Simulation summary

ordered Ga0.75Al0.25N (No. 6)
functional: r2SCAN meta-GGA
field gradient Vzz (Al): 0.27 ×10²¹ V/m²
field gradient's asymmetry (Al): 0.42
quadrupole coupling size (Al): 0.951 MHz
highest NQR line (Al): 0.276 MHz

RbAs4O6I (P6/mmm)
functional: r²SCAN+rVV10
field gradient Vzz (Rb): 3.27 ×10²¹ V/m²
field gradient's asymmetry (Rb): 0.00
quadrupole coupling size (Rb): 10.5 MHz
highest NQR line (Rb): 5.27 MHz
field gradient Vzz (As): -24.2 ×10²¹ V/m²
field gradient's asymmetry (As): 0.00